DFT results

## indium zinc oxide (amorphous, 2 In per 1 Zn), O atom (bonded to 4 In; 2.48 Å from the defect) at interstitial H (charge -1; as H on metal; nearest metals In at 1.7 Å, Zn at 1.8 Å, In at 2.1 Å, In at 3.3 Å and In at 3.4 Å)
r²SCAN results
remark: not checked against measurements; a learned potential made the glass; usually not the lowest form at this charge; without the cell's charged background, about 0.2 eV higher per unit of positive charge; with the core hole its sign may differ
initial-state contribution to the O 1s binding energy shift from the average over O atoms in the defect-free film: -0.30 eV
initial-state chemical shift of the O 1s XPS binding energy from the same atom's defect-free value: -0.45 eV

## amorphous In-Zn oxide (In:Zn = 1:2), O atom (bonded to 2 In and 2 Zn; 3.00 Å from the defect) at an O vacancy holding one H (charge +1; as H on metal; the missing O was bonded to 5 Zn; nearest metals Zn at 1.9 Å, Zn at 2.0 Å, Zn at 2.1 Å, Zn at 2.4 Å and Zn at 2.5 Å)
r²SCAN results
remark: not checked against measurements; a learned potential made the glass; without the cell's charged background, about 0.2 eV higher per unit of positive charge; with the core hole its sign may differ
initial-state contribution to the O 1s binding energy shift from the average over O atoms in the defect-free film: -0.06 eV
initial-state chemical shift of the O 1s XPS binding energy from the same atom's defect-free value: -0.17 eV

## amorphous indium gallium zinc oxide with an atomic ratio of In:Ga:Zn = 1:2:1, O atom (bonded to 3 Ga; 2.66 Å from the defect) at an O vacancy (charge +2; the missing O was bonded to 1 In, 1 Ga and 1 Zn; nearest metals Ga at 1.9 Å, Zn at 2.1 Å, In at 3.0 Å, In at 3.1 Å and In at 3.4 Å)
r²SCAN results
remark: not checked against measurements; a learned potential made the glass; the structure isn't a minimum in HSE06; includes a lasting rearrangement of the glass; without the cell's charged background, about 0.2 eV higher per unit of positive charge; with the core hole its sign may differ
initial-state contribution to the O 1s binding energy shift from the average over O atoms in the defect-free film: 1.23 eV
initial-state chemical shift of the O 1s XPS binding energy from the same atom's defect-free value: 0.15 eV

## amorphous indium gallium zinc oxide with an atomic ratio of In:Ga:Zn = 3:2:1, O atom (bonded to 1 In, 1 Ga and 1 Zn; 2.57 Å from the defect) at interstitial H (charge -1; as a hydroxyl; nearest metals Ga at 2.4 Å, In at 2.5 Å, In at 2.8 Å, In at 3.0 Å and In at 3.6 Å)
r²SCAN results
remark: not checked against measurements; a learned potential made the glass; it may ionize in a larger cell; metals trap two of the electrons, and in HSE06 such forms are almost never as stable as charge +1; without the cell's charged background, about 0.2 eV higher per unit of positive charge; with the core hole its sign may differ
initial-state contribution to the O 1s binding energy shift from the average over O atoms in the defect-free film: -0.28 eV
initial-state chemical shift of the O 1s XPS binding energy from the same atom's defect-free value: -0.28 eV

## amorphous Ga-Zn oxide (Ga:Zn = 2:1), O atom (bonded to 3 Ga; 2.65 Å from the defect) at an O vacancy (charge 0; the missing O was bonded to 2 Ga and 1 Zn; nearest metals Zn at 1.6 Å, Ga at 1.7 Å, Ga at 2.4 Å, Ga at 3.1 Å and Ga at 3.2 Å)
r²SCAN results
remark: not checked against measurements; a learned potential made the glass; with the core hole its sign may differ
initial-state contribution to the O 1s binding energy shift from the average over O atoms in the defect-free film: 0.81 eV
initial-state chemical shift of the O 1s XPS binding energy from the same atom's defect-free value: 0.35 eV

## amorphous In-Ga oxide (In:Ga = 1:5), O atom (bonded to 3 Ga; 3.08 Å from the defect) at an O vacancy with one H 2.2 Å away (charge -1; as H on metal; the missing O was bonded to 3 Ga; the metals nearest to the vacant site are Ga at 1.5 Å, Ga at 1.6 Å, Ga at 2.2 Å, In at 3.2 Å and Ga at 3.4 Å)
r²SCAN results
remark: not checked against measurements; a learned potential made the glass; metals trap two of the electrons, and in HSE06 such forms are almost never as stable as charge +1; without the cell's charged background, about 0.2 eV higher per unit of positive charge; with the core hole its sign may differ
initial-state contribution to the O 1s binding energy shift from the average over O atoms in the defect-free film: 0.22 eV
initial-state chemical shift of the O 1s XPS binding energy from the same atom's defect-free value: -0.29 eV

## gallium zinc oxide (amorphous, 1 Ga per 1 Zn), O atom (bonded to 3 Ga; 2.71 Å from the defect) at interstitial H (charge -1; as H on metal; nearest metals Zn at 1.7 Å, Zn at 1.7 Å, Ga at 3.1 Å, Ga at 3.2 Å and Ga at 3.4 Å)
r²SCAN results
remark: not checked against measurements; a learned potential made the glass; usually not the lowest form at this charge; without the cell's charged background, about 0.2 eV higher per unit of positive charge; with the core hole its sign may differ
initial-state contribution to the O 1s binding energy shift from the average over O atoms in the defect-free film: -0.45 eV
initial-state chemical shift of the O 1s XPS binding energy from the same atom's defect-free value: -0.22 eV

## amorphous indium gallium zinc oxide with an atomic ratio of In:Ga:Zn = 1:3:6, O atom (bonded to 4 Zn; to 5 Zn without the defect; 1.67 Å from the defect) at an O vacancy (charge +2; the missing O was bonded to 1 In and 3 Zn; nearest metals Zn at 2.0 Å, Zn at 2.0 Å, In at 2.4 Å, Zn at 2.5 Å and Zn at 2.9 Å)
r²SCAN results
remark: not checked against measurements; a learned potential made the glass; without the cell's charged background, about 0.2 eV higher per unit of positive charge; with the core hole its sign may differ
initial-state contribution to the O 1s binding energy shift from the average over O atoms in the defect-free film: 0.09 eV
initial-state chemical shift of the O 1s XPS binding energy from the same atom's defect-free value: 0.25 eV

## amorphous indium gallium zinc oxide with an atomic ratio of In:Ga:Zn = 3:1:1, O atom (bonded to 4 In; 3.18 Å from the defect) at an O vacancy with one H 2.8 Å away (charge -1; as H on metal; the missing O was bonded to 3 In; the metals nearest to the vacant site are In at 1.6 Å, In at 1.8 Å, In at 2.3 Å, In at 3.2 Å and Ga at 3.6 Å)
r²SCAN results
remark: not checked against measurements; a learned potential made the glass; it may ionize in a larger cell; metals trap two of the electrons, and in HSE06 such forms are almost never as stable as charge +1; without the cell's charged background, about 0.2 eV higher per unit of positive charge; with the core hole its sign may differ
initial-state contribution to the O 1s binding energy shift from the average over O atoms in the defect-free film: -0.16 eV
initial-state chemical shift of the O 1s XPS binding energy from the same atom's defect-free value: -0.07 eV

## amorphous-phase Ga2O3, O atom (bonded to 2 Ga; 3.75 Å from the defect) at an O vacancy (charge 0; the missing O was bonded to 3 Ga; nearest metals Ga at 1.4 Å, Ga at 1.7 Å, Ga at 2.3 Å, Ga at 3.3 Å and Ga at 3.4 Å)
r²SCAN results
remark: not checked against measurements; a learned potential made the glass; includes a lasting rearrangement of the glass; with the core hole its sign may differ
initial-state contribution to the O 1s binding energy shift from the average over O atoms in the defect-free film: -0.97 eV
initial-state chemical shift of the O 1s XPS binding energy from the same atom's defect-free value: 0.11 eV

## indium zinc oxide (amorphous, 1 In per 3 Zn), O atom (of a hydroxyl; neighbours Zn at 2.05 Å (which has 4 O), In at 2.23 Å (6 O), In at 2.27 Å (4 O); H at 0.974 Å; 0.97 Å from the defect) at interstitial H (charge -1; as a hydroxyl; nearest metals In at 2.6 Å, Zn at 2.7 Å, In at 2.7 Å, Zn at 2.9 Å and Zn at 2.9 Å)
r²SCAN results
remark: not checked against measurements; a learned potential made the glass; it may ionize in a larger cell; metals trap two of the electrons, and in HSE06 such forms are almost never as stable as charge +1; includes a lasting rearrangement of the glass; without the cell's charged background, about 0.2 eV higher per unit of positive charge; with the core hole its sign may differ
initial-state contribution to the O 1s binding energy shift from the average over O atoms in the defect-free film: 0.73 eV
initial-state chemical shift of the O 1s XPS binding energy from the same atom's defect-free value: 1.05 eV

## amorphous-phase InGaZnO4, O atom (bonded to 1 Ga and 3 Zn; 2.78 Å from the defect) at an O vacancy with one H 3.4 Å away (charge -1; as H on metal; the missing O was bonded to 3 In and 1 Ga; the metals nearest to the vacant site are Ga at 1.5 Å, Zn at 1.9 Å, Ga at 2.2 Å, Zn at 3.2 Å and Ga at 3.3 Å)
r²SCAN results
remark: not checked against measurements; a learned potential made the glass; metals trap two of the electrons, and in HSE06 such forms are almost never as stable as charge +1; without the cell's charged background, about 0.2 eV higher per unit of positive charge; with the core hole its sign may differ
initial-state contribution to the O 1s binding energy shift from the average over O atoms in the defect-free film: 0.00 eV
initial-state chemical shift of the O 1s XPS binding energy from the same atom's defect-free value: -0.45 eV

## amorphous indium gallium zinc oxide with an atomic ratio of In:Ga:Zn = 4:1:1, O atom (bonded to 2 In and 1 Zn; 3.07 Å from the defect) at an O vacancy with one H 3.7 Å away (charge -1; as H on metal; the missing O was bonded to 4 In; the metals nearest to the vacant site are Ga at 1.7 Å, In at 1.7 Å, In at 1.8 Å, In at 3.2 Å and Zn at 3.6 Å)
r²SCAN results
remark: not checked against measurements; a learned potential made the glass; it may ionize in a larger cell; metals trap two of the electrons, and in HSE06 such forms are almost never as stable as charge +1; without the cell's charged background, about 0.2 eV higher per unit of positive charge; with the core hole its sign may differ
initial-state contribution to the O 1s binding energy shift from the average over O atoms in the defect-free film: -0.51 eV
initial-state chemical shift of the O 1s XPS binding energy from the same atom's defect-free value: -0.15 eV

## amorphous indium gallium zinc oxide with an atomic ratio of In:Ga:Zn = 2:1:2, O atom (bonded to 3 In; 3.60 Å from the defect) at two interstitial H from a split H2 (charge 0; as one H on metal and a hydroxyl; the metals nearest to either H are Zn at 1.6 Å, In at 2.7 Å, In at 2.8 Å, Zn at 2.8 Å and In at 3.1 Å)
r²SCAN results
remark: not checked against measurements; a learned potential made the glass; with the core hole its sign may differ
initial-state contribution to the O 1s binding energy shift from the average over O atoms in the defect-free film: -0.60 eV
initial-state chemical shift of the O 1s XPS binding energy from the same atom's defect-free value: -0.01 eV

## amorphous indium gallium zinc oxide with an atomic ratio of In:Ga:Zn = 1:4:1, O atom (bonded to 1 In, 2 Ga and 1 Zn; to 2 Ga and 1 Zn without the defect; 2.39 Å from the defect) at an O vacancy with one H 2.6 Å away (charge -1; as H on metal; the missing O was bonded to 1 In and 2 Ga; the metals nearest to the vacant site are Ga at 1.4 Å, In at 1.9 Å, Ga at 2.1 Å, Zn at 3.1 Å and Ga at 3.4 Å)
r²SCAN results
remark: not checked against measurements; a learned potential made the glass; metals trap two of the electrons, and in HSE06 such forms are almost never as stable as charge +1; without the cell's charged background, about 0.2 eV higher per unit of positive charge; with the core hole its sign may differ
initial-state contribution to the O 1s binding energy shift from the average over O atoms in the defect-free film: -0.01 eV
initial-state chemical shift of the O 1s XPS binding energy from the same atom's defect-free value: 0.01 eV

## gallium zinc oxide (amorphous, 5 Ga per 1 Zn), O atom (bonded to 3 Ga; 3.68 Å from the defect) at interstitial H (charge -1; as a hydroxyl; nearest metals Zn at 2.5 Å, Ga at 2.5 Å, Ga at 2.5 Å, Ga at 2.6 Å and Ga at 2.8 Å)
r²SCAN results
remark: not checked against measurements; a learned potential made the glass; metals trap two of the electrons; includes a lasting rearrangement of the glass; without the cell's charged background, about 0.2 eV higher per unit of positive charge; with the core hole its sign may differ
initial-state contribution to the O 1s binding energy shift from the average over O atoms in the defect-free film: -0.40 eV
initial-state chemical shift of the O 1s XPS binding energy from the same atom's defect-free value: -0.18 eV